Ga2AlPAs2 in I-4m2; PET-MAD-S 1.6 (machine-learned potential); C44 54.62 GPa; ν_VRH 0.246; estimated Vickers hardness (empirical correlation) 6.428 GPa; longitudinal sound velocity vl (polycrystalline) 5.371 km s⁻¹; shear sound speed (polycrystalline) 3.119 km s⁻¹; ΘD (elastic) 367.9 K